trigonal MoVS2Se2 (P3m1, no. 156) (+3% (0001) biaxial strain) was studied in PBE+D3(BJ), where its highest spin moment of any atom equals 0.740 μ_B, its strain energy Es equals 21.30 meV atom⁻¹ and its half-trace of the in-plane stress tensor (compression negative) equals 6.161 GPa. tetragonal vanadium molybdenum oxide V2MoO6 (P42/mnm, no. 136) was studied in PBEsol, where its heat of formation equals -2.3 eV atom⁻¹. Within PBEsol, tetragonal potassium manganese fluoride K2MnF4 (I4/mmm, no. 139) (+1% (001) biaxial strain) is found to have a cell length a of 4.199 Å, a lattice parameter c of 13.02 Å, a calculated density of 3.026 g/cm^3, a mean nearest-neighbour distance of 2.219 Å, a d_min(K–first shell) of 2.562 Å and a longest K bond length in the first coordination shell of 2.976 Å. In experiments on unstrained K2MnF4 (K2NiF4 type, I4/mmm), the density is 3 g/cm³ (pycnometry). In experiments on unstrained K2MnF4 (K2NiF4 type, tetragonal, I4/mmm), a = 4.171, c = 13.259 Å (single crystal, 300 K, neutron diffraction). Within GLLB-SC, trigonal ordered Cd0.5Zn0.5Te (P3m1, no. 156) is found to have a calculated bandgap energy of 1.2 eV. monoclinic Ge3C (C2/m, no. 12) (+1% (010) biaxial strain) was studied in r2SCAN, where its cell length a equals 7.392 Å, its b equals 7.315 Å, its lattice parameter c equals 6.200 Å, its calculated density equals 5.585 g/cm^3, its mean nearest-neighbour distance equals 1.947 Å and its d_min(Ge–first shell) equals 2.040 Å. delta′-LiAl3 was studied in CHGNet 0.3.0 (machine-learned potential) (remark: without LO-TO splitting), where its highest-frequency Γ mode without LO–TO splitting equals 325 cm^-1. Within optB88-vdW, NbAg (P4/mmm) (+3% biaxial strain in the (001) plane) is found to have a calculated bandgap energy of 0.0 eV. Within PBE, Hg2TeS (Fmmm) (at 4 GPa) is found to have a density of states within about 0.2 eV of the Fermi energy of 0.458 states/eV per atom.